First-principles data

thermal ALD Ir on Ir(211) (metal precursor Ir(MeCp)(COD), reactant gas O₃), doses: 10 Pa for 2 s then 100 Pa for 10 s, with 5 s purges, cod: 1,5-cyclooctadiene | a mean-field microkinetic model on r²SCAN+rVV10//rev-vdW-DF2 (worse than guessing on published processes) (remark: this model missed its lab check; every site acts as a step edge in the model; the precursor already loosens a ligand as it lands; the model has no sink for the precursor's carbon, so any that stays limits growth; saturation is unsure, as dense layers rebuild the surface; self-limited growth; may be a numerical spike) | net Ir GPC at 200 °C 1.4 atoms/nm²